## gaseous CrOCl4, name: tetrachlorooxochromium
B2GP-PLYP-D3(BJ)//ωB97X-D3(BJ) results
remark: not checked against measurements; the double hybrid and the other functionals disagree; spin-contaminated
adiabatic ionization energy (the cation is rearranged): 10.32 eV

## gas-phase GeH3⁺ production via e⁻ + GeH3(CF3) → GeH3⁺ + CF3 + 2e⁻
ωB97M-V//ωB97X-D3(BJ) results
remark: not checked against measurements
thermochemical threshold energy at 0 K: 11.20 eV

## gas-phase dissociation tBuNHNH2 → NHtBu + NH2, parent molecule: tert-butylhydrazine
PBE0-D3(BJ)//ωB97X-D3(BJ) results
remark: not checked against measurements
bond dissociation energy at 0 K: 2.63 eV

## GaN (gallium nitride), (N_i + H_i) complex, charge +1, C1 symmetry, local vibrational mode: the 5th highest of 7, mostly of atoms other than the defect's H and N
DFT-r2SCAN results
remark: may lie within the host's longitudinal optical band
harmonic wavenumber: 753 cm-1

## the gas-phase reaction chd → cyclo[CH2CHCHCHCHCH] + H, chd: 1,3-cyclohexadiene
r2SCAN+rVV10//PBE0-D3(BJ) results
reaction enthalpy at 298 K: 284.4 kJ/mol

## GaP (gallium phosphide), point defect C_Ga
G0W0 from r2SCAN + r2SCAN relaxation energies results
remark: not converged with the cell's size; not checked against measurements
transition level above valence band (+1/0): 1.18 eV
transition level above valence band (0/-1): 1.51 eV
measured: GaP (F-43m): defect level above the valence band = 0.054 eV (for C, acceptor)

## 3C-SiC (F-43m) with Bi on 3.12% of the C sites (1.5×10²¹ cm⁻³), periodic array of neutral dopants, at the undoped r2SCAN lattice, no spin-orbit coupling
DFT-r2SCAN results
remark: not checked against measurements
shift on doping of the lowest level into which the conduction band edge splits: -0.648 eV
spectral weight of the lowest level into which the conduction band edge splits: 31 %
shift on doping of the second-lowest level into which the conduction band edge splits: 0.121 eV
spectral weight of the second-lowest level into which the conduction band edge splits: 65 %

## SrAu3Al2 intermetallic (Pnma, No. 62), r2SCAN structure, axes b < c < a
r2SCAN + SOC + Boltzmann transport with a constant mean free path results
remark: the same calculation in r2SCAN missed its lab check
apparent carrier density from the size of the mean Hall coefficient at 295 K: 1.02 ×10²² cm⁻³
Hall mobility at 295 K per nm of mean free path: 2.22 cm²/(V s)

## SiMe4 adsorbed on bare α-quartz SiO2(0001), closed by siloxane bridges, coverage 0.70 per nm², intact
rev-vdW-DF2//r2SCAN+rVV10 results
remark: not checked against measurements
adsorption energy (negative if bound): -0.28 eV

## gaseous SiH2(NMe2)2, name: bis(dimethylamino)silane
PBE0-D3(BJ)//ωB97X-D3(BJ) results
remark: not checked against measurements
vertical ionization energy: 7.91 eV
adiabatic ionization energy: 7.39 eV

## monoclinic zirconia, point defect H_i, charge 0, spin 1/2, about C1 symmetry, nucleus: Zr with 7 O at 2.08 to 2.26 Å, 3.24 Å from the atom with the most spin
DD-PBE0 on HSE06 geometries results
remark: this charge is never the stable one
net spin on the atom (in its Voronoi cell): 0.150 electrons

## ZnSe (F-43m), coherent twin boundary on (111), a rotation twin, under 3% tensile strain along the plane's normal, counting the work against that constant stress
HSE06 on r2SCAN geometries results
remark: not checked against measurements
fault energy: 4.2 mJ/m²